amorphous SiO₂ with 4.1×10¹⁴ OH/cm², reaction O-H* + Hf(MeCp)2Me(OMe) → O-Hf(MeCp)2Me* + MeOH (Hf(MeCp)2Me(OMe) = methoxo(methyl)bis(methylcyclopentadienyl)hafnium) at a full inhibitor layer of (dimethylamino)trimethylsilane (bound by SiMe3(NMe2) + H* → SiC3H9* + C2H7N; 2.8 per nm²), less one molecule per cell,, 1.45 nm² cell, gas at 10 Pa / transition-state theory on r²SCAN+rVV10 (remark: not checked against measurements; an unconfirmed saddle; one patch of a glass that a learned potential made; the separated products may be too high; the slab has a lower form; with estimated vibrations) / common logarithm of the net per-site reaction rate in s⁻¹ at 150 °C, competition from other reactions ignored: -3.6 / common logarithm of the net per-site reaction rate in s⁻¹ at 250 °C, competition from other reactions ignored: -3.0 / common logarithm of the net per-site reaction rate in s⁻¹ at 350 °C, competition from other reactions ignored: -2.7